Within harmonic transition-state theory on r2SCAN+rVV10//rev-vdW-DF2, the reaction AlH3(N(CH3)3)* → AlH3* + N(CH3)3* on Al-terminated Al3Ti(110) precovered with 15.0 F per nm² (1.4 nm² cell) (remark: the same calculation in rev-vdW-DF2 missed its lab check on clean surfaces' barriers; the surface itself rearranges; the layer rearranges into a lower form than its reference; an adsorbed state may be short-lived; it may split as it lands; counts from the reactant's rearranged layer; may include a further rebuilding of the surface; may be too fast, as any rise to the separated fragments isn't counted) is found to have a log10 of the forward rate constant in s⁻¹ (200 °C) of -3.3, a log10 of the forward rate constant in s⁻¹ (300 °C) of -0.5 and a log10 of the forward rate constant in s⁻¹ (400 °C) of 1.4.
the reaction Rh(CH2CHCHCH2)(Cp)* → Rh(cyclo[CCHCHCHCH])(CH2CHCHCH2)* + H* on Rh(211) precovered with 1.7 (Cp) per nm² (1.78 nm² cell) was studied in harmonic transition-state theory on rev-vdW-DF2 (remark: this method missed its lab check on clean surfaces' barriers; the layer rearranges into a higher form than its reference, and a lower one may exist; the search may have missed a lower arrangement of the layer; may be too fast, as any rise to the separated fragments isn't counted), where its log10 of the forward rate constant in s⁻¹ (200 °C) equals 9.5, its log10 of the forward rate constant in s⁻¹ (300 °C) equals 10.1, its log10 of the forward rate constant in s⁻¹ (400 °C) equals 10.6 and its log10 of the reaction probability per collision from the gas (300 °C, if the layer doesn't block it) equals 0.0.
Within PBE0-D3(BJ)/SMD//B3LYP-D4 with no outer waters, the aqueous conversion of [MoO(C2H3O2)(OH)2(H2O)2] (distorted octahedral, doublet, ligand bound by 1 carboxyl O) to [MoO(C2H3O2)(OH)2(H2O)] (square pyramidal, doublet, ligand bound by 1 carboxyl O) (balanced by liquid water; ligand, in any protonation state: acetate) (remark: not checked against measurements) is found to have a standard Gibbs energy change at 25 °C of -14.4 kJ/mol.
Within RPBE//rev-vdW-DF2, the reaction Ni(acac)2(g) + SiH4(g) → NiSi(s) + 2 Hacac(g) + H2(g) (Hacac: acetylacetone (enol), acac: acetylacetonate) (remark: this method missed its lab check, putting depositions too far uphill) is found to have an electronic reaction energy of -1.56 eV, a reaction free energy with each gas at 1 bar (200 °C) of -2.24 eV, a reaction free energy with each gas at 1 bar (300 °C) of -2.39 eV and a reaction free energy with each gas at 1 bar (400 °C) of -2.53 eV.
Within HISS + one-dimensional multiphonon theory with HSE06 coupling, a C_O center in m-ZrO2 (on the O site with 3 Zr neighbours at a mean 2.09 Å, net spin 1 μB at charge +5 and 0 μB at charge +4, in a metastable form at charge +5) (remark: it has rearranged away from the named sites; one charge is never the lowest (negative U); one vibration describes it poorly; the host also self-traps holes; the repulsion is overstated; such values missed their lab check badly, and real capture can be far faster) is found to have a direct multiphonon capture cross-section at 300 K (hole capture at charge +4) of 1.4e-23 cm².
Within DD-r2SCAN + one-dimensional multiphonon theory with HSE06 coupling, a Co_Ga center in β-Ga2O3 (C2/m) (on the Ga site with 6 O neighbours at a mean 2.00 Å, net spin 0 μB at charge 0 and 1 μB at charge -1, in a metastable form at charge -1) (remark: the spin is unsure; a lower electronic state was found; a real capture probably passes through an excited state; other routes probably dominate; depends on where the coupling is taken; such values missed their lab check badly, and real capture can be far faster) is found to have a direct multiphonon capture cross-section at 300 K (electron capture at charge 0) of 3e-18 cm².
The ligand transfer O* + TaF5 → O-TaF4* + F*, which hands F to a top Mo atom (originally bonded to 6 O) on clean α-MoO3(010) (1.29 nm² cell) was studied in HSE06-D3(BJ)//r2SCAN+rVV10 (remark: not checked against measurements; the slab may be too thin), where its adsorption energy before reaction (negative if bound) equals -0.69 eV and its reaction energy (from the separated reactants to the product, at the best site found) equals -0.28 eV.
Within r2SCAN-D4//ωB97X-D3(BJ), the gas-phase dissociation Cr(CO)4(NCMe) → Cr(CO)4 + MeCN (NCMe: acetonitrile) (remark: not checked against measurements) is found to have a bond dissociation energy at 0 K of 1.53 eV.
Within r2SCAN on HSE06 geometries, Pt on Ti's site in tetragonal SrTiO3 (I4/mcm) (charge +1, spin 1/2, about C1 symmetry, nucleus: O with 1 Pt at 1.94 Å, 1 Ti at 2.04 Å and 3 Sr at 2.66 to 2.78 Å, 1.94 Å from the atom with the most spin) (remark: some of the distortion may be the host's own) is found to have a quadrupole coupling eQVzz/h of ¹⁷O of -6.54 MHz and a net spin on the atom (in its Voronoi cell) of 0.119 electrons.
the surface step Al(CH3)2Cl* + ZrCl4* → Al(CH3)2Cl2* + ZrCl3* at the Al-terminated (110) facet of D0_23-type ZrAl3 was studied in harmonic transition-state theory on rev-vdW-DF2 (remark: this method missed its lab check on barriers; the saddle is only one stage's, and another may be higher; DFT didn't follow the whole path), where its log10 of the forward rate constant in s⁻¹ (200 °C, per site at unit coverages) equals 0.1, its log10 of the forward rate constant in s⁻¹ (300 °C, per site at unit coverages) equals 2.5, its log10 of the forward rate constant in s⁻¹ (400 °C, per site at unit coverages) equals 4.2 and its log10 of the backward rate constant in s⁻¹ (300 °C, per site at unit coverages) equals 8.7.
gaseous Pt(NH2)F5 was studied in ωB97X-D3(BJ), where its dipole moment equals 7.77 D.
Within r2SCAN-D4//ωB97X-D3(BJ), the gas-phase protolysis Rh(EtCp)(cod) + HCOOH → Rh(HCOO)(cod) + EtCpH (EtCpH: 1-ethylcyclopentadiene, cod: 1,5-cyclooctadiene) (remark: the same calculation in ωB97M-V missed its lab check on transition metals' reaction enthalpies) is found to have a reaction enthalpy at 298 K of 63.0 kJ/mol.
the cleavage of the Al–P bond by H3PO4 in water for the AlCl2(H2O)-PH2 cluster model of AlP (3 further explicit waters, etchant at 1 mol/L, an alternative to the lowest path found, a path on which the metal first binds the new group) was studied in ωB97M-V/C-PCM//B3LYP-D4 (remark: this method missed its lab check; rough, as a constrained structure stands in for a saddle; the metal has fewer neighbors than in many solids, so may react far more easily than its film; the metal may hold too few waters; ωB97M-V's barriers on metals are below measured ones), where its Gibbs energy barrier at 25 °C (largest rise from the reactants or any minimum reached first) equals 55.2 kJ/mol.
One impact of a neutral 25 eV Cl atom on free h-BN monolayer in vacuum (incident along the normal, on a line that passes 0.71 Å from B at the top and 0.73 Å from N at the top, slab at 0 K, at the moment of the greatest force on the projectile) was studied in r2SCAN+rVV10 on r2SCAN geometries (remark: not checked against measurements; one trajectory, not a mean), where its potential energy (relative to the slab at rest and the projectile far away) equals 11.64 eV.
the loss of one Cl atom from adsorbed Hf(NH3)Cl to the Hf/N-terminated HfN(100) surface, leaving Hf(NH3)* and Cl* was studied in harmonic transition-state theory on RPBE//rev-vdW-DF2 (remark: a lower minimum than the products' lies just after the saddle), where its log10 of the backward rate constant in s⁻¹ (300 °C, per site at unit coverages) equals 10.1.
The recoil ejection of Ti from the surface of (100) surface of TiN, bare before 11.2 N per nm² were replaced by O (kick along the outward normal to the Ti atom, which has 5 Ti-O bonds to the surface and lies 0.88 Å below the highest atom, 0.71 nm² cell at 0 K, one trajectory after a recoil of 5.955 eV) was studied in r2SCAN molecular dynamics, where its magnetic moment within the Ti's atomic spheres (at 10.56 fs) equals 1.00 μB, its magnetic moment within the Ti's atomic spheres (at 22.78 fs) equals 1.53 μB, its magnetic moment within the Ti's atomic spheres (at 36.54 fs) equals 1.91 μB, its magnetic moment within the Ti's atomic spheres (at 49.93 fs) equals 2.12 μB, its magnetic moment within the Ti's atomic spheres (at 69.58 fs) equals 2.29 μB and its magnetic moment within the Ti's atomic spheres (at 92.04 fs) equals 2.40 μB.